c-diindium trioxide, N substituting for O next to an In vacancy (NO–VIn), In site surrounded by 6 O atoms averaging 2.19 Å away, m_tot(q = +1) = 1 μB, m_tot(q = 0) = 2 μB, q = +1 not in its ground-state configuration
functional: DD-r2SCAN
remark: one charge is never the lowest (negative U)
ΔQ (+1/0): 4.37 amu^½ Å
maximum ionic displacement between the +1 and 0 charge states: 0.58 Å